First-principles data

r²SCAN+U predicts that MnCrSnO₆ (space group #102) (for T = 300 K) has a median mean free path of heat carriers of 61 nm, a v_median of heat-carrying phonons of 4.0 km s⁻¹ and a thermal-conductivity-weighted median phonon lifetime of 14 ps.